Computed values

compound & symmetry & system & functional & result \\
\hline
Pd-Pt-Au compound Pd13Pt2Au18 & C2, #5 & far configuration & DFT (r2SCAN) & electronic DOS in a window of about ±0.4 eV centered on the Fermi energy 0.682 states/eV per atom \\
Sc1 Si1 Te3 & P-31m, #162 & two-dimensional (2D) nanosheet, number of layers: 1 & rev-vdW-DF2 & electron affinity χ 4.9 eV \\
In-Sn compound InSn3 & - & (0001)-cut slab, thickness ≈ 11 Å & DFT (PBEsol) & vacuum work function 4.1 eV \\
Ca4SnP & P4/mmm & neutral Sn vacancy, 24-atom cell & DFT (r2SCAN) & electronic DOS in a window of about ±0.4 eV centered on the Fermi energy 0.486 states/eV per atom \\
Zr-Cu compound ZrCu3 & C2/m, #12 & neutral Cu-on-Zr antisite (16-fold site), 36-atom supercell, Cu-rich conditions & SevenNet-0 (machine-learned potential) & defect formation energy -0.2 eV \\
In2 Po5 & C2/m, #12 & two-dimensional (2D) nanosheet, number of layers: 1 & r2SCAN+D4 & E_vac − E_VBM 4.8 eV \\
BaCu4As2 (barium copper arsenide) & R-3m, #166 & (10-10) surface plane, thickness t = 6.0 Å & PET-OMAD-S (machine-learned potential) & surface formation energy 0.8 J m⁻² \\
SrCaMnO4 (strontium calcium manganese oxide) & I4mm, #107 & neutral Mn-on-Sr antisite, simulation box of 28 atoms & optB88-vdW & total spin moment ms of the cell 5 μB; maximum site-projected spin moment 4.440 μB \\
W-Cr-Co compound WCrCo2 & P4/mmm, #123 & Hf dopant on a W site, 1 out of 8 & DFT (PBEsol) & electronic DOS in a window of about ±0.4 eV centered on the Fermi energy 0.996 states/eV per atom \\
Y2Ir4CuP3 (yttrium iridium copper phosphide) & P-4m2, #115 & C dopant on a P site (4-fold site), 1 out of 12 & DFT (r2SCAN) & cell length a 4.032 Å; c-axis lattice parameter 9.799 Å; avg. dopant–NN distance (4 neighbors) 2.079 Å; ΔV_atom/V_atom -0.492 % \\
Cd2Nb2O7 (cadmium niobium oxide) & C2/m, #12 & - & hybrid DFT (HSE06) & median energy of optical excitations 8.922 eV \\
TaCu2 & P6/mmm & (11-20) surface, 8.4 Å film & r2SCAN+SOC & electronic DOS in a window of about ±0.2 eV centered on the Fermi energy 0.767 states/eV per atom \\
TiNbGe (titanium niobium germanide) & P4/nmm, #129 & (100) surface plane, thickness t = 10.8 Å & WC & vacuum work function 3.6 eV \\
ordered CsNa0.5Li0.5Se & P-4m2, #115 & - & PET-OMat-S+D3(BJ) (machine-learned potential) & stiffness matrix element C44 9.64 GPa; Poisson's ratio (Voigt–Reuss–Hill average) 0.276; longitudinal wave velocity of the polycrystalline aggregate 2.945 km/s; transverse wave speed cT in a polycrystalline solid 1.638 km/s; θD from the mean sound velocity 173.6 K \\
Y-Cu-Al compound Y2Cu6Al & P-3m1, #164 & (11-20) surface plane, thickness t = 10.7 Å & hybrid DFT (HSE06) & calculated Eg 0.0 eV \\
CuO & P42/mmc & - & DFT (PBEsol) & electronic DOS in a window of about ±0.4 eV centered on the Fermi energy 0.566 states/eV per atom \\
SrScAgTe3 (strontium scandium silver telluride) & P2_1/m, #11 & Mg dopant on an Ag site, 1 out of 4 & DFT (r2SCAN) & substitution energy -0.5 eV \\
AlSe (aluminum selenide) & P6_3mc, #186 & two-dimensional (2D) nanosheet, 4-layer & r2SCAN+D3(BJ) & E_vac − E_VBM 5.6 eV \\
scheelite-type CaMoO4 & I41/a & Ta substituting for Ca, 1 in 4 & DFT (r2SCAN) & total spin moment ms of the cell 3 μB \\
Sr-Pt-Ga compound SrPtGa3 & Cmcm, #63 & (100) surface plane, thickness t = 12.6 Å & DFT (PBEsol) & calculated Eg 0.0 eV \\
Rh-Al compound Rh2Al5 & P6_3/mmc, #194 & Ti dopant on a Rh site (12-fold site), 1 out of 8 & r2SCAN+SOC & electronic DOS in a window of about ±0.4 eV centered on the Fermi energy 0.311 states/eV per atom \\
N2 Sb1 Te2 & P-1, #2 & neutral Sb vacancy, simulation box of 35 atoms & DFT (r2SCAN) & electronic DOS in a window of about ±0.4 eV centered on the Fermi energy 0.240 states/eV per atom \\
B2 O6 Sn1 Ti1 & R-3, #148 & Hf dopant on a Ti site, 1 out of 4 & hybrid DFT (HSE06) & cell length a 4.916 Å; c-axis lattice parameter 16.38 Å; avg. dopant–NN distance (6 neighbors) 2.066 Å; ΔV_atom/V_atom 2.179 % \\
Dy-Au-In compound DyAu2In & Fm-3m, #225 & - & DFT (r2SCAN) & electronic DOS in a window of about ±0.4 eV centered on the Fermi energy 1.339 states/eV per atom; spin polarisation of the electronic states near the Fermi level -72.42 %; maximum site-projected spin moment 4.669 μB \\